Calculated properties

orthorhombic Sr2Y2CuAgSeSTe4 (space group Amm2) (1 + 1 superlattice) was studied in r²SCAN, where its ΔEf equals -1.56 eV/atom.